DFT results

| Compound | Symmetry | System | Method | Calculated lowest direct band-gap energy E$_{dir}$ [eV] |
|---|---|---|---|---|
| Cs$_2$LiBiCl$_6$ | Fm$\bar{3}$m, cubic | - | r²SCANh | 5.021 |
| AgHgSI | Pmma | +2.4% biaxial strain in the (001) plane | evGW0@r²SCAN | 2.670 |